{"formula": "a-SiO2 (4.1 OH/nm²)", "case": "etch step (*O)SiF3 + COF2(g) → *OCOF + SiF4(g) (COF2 breaking the last Si-O back bond; once the site has reacted with 2 HF), at the silicon atom originally bound to fluorine at 1.56, 1.57 and 1.57 Å and to oxygen at 1.60 Å, with the 1.60 Å bond being cleaved, 1.45 nm² slab model", "xc": "transition-state theory on HSE06-D3(BJ)//r2SCAN+rVV10 with a ωB97M-V cluster correction", "remark": "r2SCAN+rVV10 missed its lab check on barriers; one patch of a glass that a learned potential made; one site of one small amorphous model; the surface is metastable, as it has a lower form", "log10(r/s⁻¹) for barrier crossing per vacant site from the gas at 1 Torr and 25 °C": -25.0, "log10(r/s⁻¹) for barrier crossing per vacant site from the gas at 1 Torr and 250 °C": -14.2, "log10(r/s⁻¹) for barrier crossing per vacant site from the gas at 1 Torr and 600 °C": -8.2, "log base 10 of the per-second reaction rate constant of the adsorbed species at 25 °C": -20.3, "log base 10 of the per-second reaction rate constant of the adsorbed species at 250 °C": -7.0, "log base 10 of the per-second reaction rate constant of the adsorbed species at 600 °C": 0.1}
{"formula": "H-terminated Si(100)-(2×1) (one H per dimer atom)", "case": "etch step (*Si)2(*SiH)SiH + HCl(g) → (*Si)2SiHCl + *SiH2 (HCl breaking the Si-Si dimer bond; doped with As; As in place of a subsurface Si, two bonds from the site), 1.18 nm² slab model", "xc": "transition-state theory on RPBE//r2SCAN+rVV10", "remark": "r2SCAN+rVV10 missed its lab check on barriers; a state is metallic, and so sensitive to the k-mesh; for very heavy doping, and the dopant's effect is uncertain by about 0.1 eV", "log10(r/s⁻¹) for barrier crossing per vacant site from the gas at 1 Torr and 25 °C": -17.6, "log10(r/s⁻¹) for barrier crossing per vacant site from the gas at 1 Torr and 250 °C": -8.3, "log10(r/s⁻¹) for barrier crossing per vacant site from the gas at 1 Torr and 600 °C": -3.2}
{"formula": "clean silicon (001) 2×1 surface with one germanium atom just beneath the site", "case": "reaction GeH4(g) → GeH3* + H* (dissociative adsorption) at the two atoms of one dimer (bare Si and bare Si), lateral cell area of 2.36 nm²", "xc": "transition-state theory on RPBE//r2SCAN+rVV10", "remark": "r2SCAN+rVV10 missed its lab check on barriers", "log10(rate/s⁻¹) per free site from the gas at 1 Torr, 400 °C": 0.2, "log10(rate/s⁻¹) per free site from the gas at 1 Torr, 600 °C": 0.8, "log10(rate/s⁻¹) per free site from the gas at 1 Torr, 800 °C": 1.3, "log10(rate/s⁻¹) per free site from the gas at 1 Torr, 1000 °C": 1.6}